Calculated properties

- amorphous-phase Si3N4, one Kr atom, lowest-energy site in one cell, centered 2.24 Å from the nearest atom of the pristine glass, shortest contact Kr–N 2.58 Å: PBE0-D3(BJ) on r2SCAN+rVV10 geometries (remark: not checked against measurements; a learned potential made the glass) solution energy (from the free gas, negative if bound) 3.23 eV
- reaction TiF4(g) + 3 SiCl4(g) + 6 H2(g) → TiSi2(s) + SiF4(g) + 12 HCl(g): ωB97M(2) with measured sublimation enthalpies and rev-vdW-DF2's formation energy of the solid (remark: the same calculation in ωB97M-V missed its lab check) reaction enthalpy at 298 K 7.12 eV
- monoclinic (P21/c) HfO2 with Y on 12.5% and Ti on 6.25% of cation sites and compensating vacancies on 3.12% of O sites, zero stress, one Hf26Y4Ti2O62 special quasirandom structure (SQS): r2SCAN+rVV10 mean static permittivity (at fixed strain) 18.1, lowest principal static permittivity (at fixed strain) 14.7, middle principal static permittivity (at fixed strain) 18.7, highest principal static permittivity (at fixed strain) 20.8
- a-Al2O3 slab with 7.2 surface OH per nm², reaction Mo(CO)6 → Mo(CO)5* + CO at a full inhibitor layer of 1-octanethiol (bound by OctSH + OH* → C8H17S* + H2O; 4.5 per nm²), surface cell area 1.11 nm²: ωB97M-V//r2SCAN+rVV10 (remark: not checked against measurements; from a constrained structure, not a true saddle; one patch of a glass that a learned potential made; the slab has a lower form) transition-state energy (relative to the separated reactants) 4.09 eV, activation barrier (from the adsorbed state) 4.61 eV
- organosilica glass (SiCOH) with Si:CH3 = 3:2 (model composition Si27C18O45H54), reaction Si-CH3 + HCl → Si-Cl + CH4 of one molecule with one Si-CH3 bond, at one 1.85 Å bond picked for a low product, with the attacked Si bonded to 3 O and 1 C, and the leaving C to 3 H and 1 Si at angles of 111°, 111° and 111° to the bond, before the molecule comes: r2SCAN+rVV10 (remark: the glass is a bond-switching model) Bader charge of the attacked Si 3.16 e, Bader charge of the leaving C -0.72 e
- amorphous InGaZnO4, O atom (bonded to 2 Ga and 1 Zn at 1.86 to 2.05 Å), defect-free, quenched sample 1: HSE06 on r2SCAN geometries (remark: such values missed their lab check; a learned potential made the glass) quadrupole coupling C_Q of ¹⁷O 5.45 MHz
- beta-MoSi2 (P6_222), point defect Ru_i: HSE (remark: a lower state may be missing; this method missed its lab check) highest stable charge 0.00 e, lowest stable charge -2 e
- cubic Pd (Fm-3m), one carbon atom captured by a single vacancy: RPBE on rescaled r2SCAN geometries (remark: not checked against measurements; run without spin, though r2SCAN would give the crystal moments; a site further from the vacancy may bind it more) log10 of the vacancies per host atom needed to trap half of the C (100 °C) -1.0, log10 of the vacancies per host atom needed to trap half of the C (400 °C) -0.9, log10 of the vacancies per host atom needed to trap half of the C (800 °C) -0.8